{"formula": "Ta₂Ru₃Sn", "sg": "Pmmm, #47", "case": "99Ru Mössbauer effect", "xc": "r2SCAN meta-GGA", "mean isomer shift against Ru metal [mm/s]": -0.21}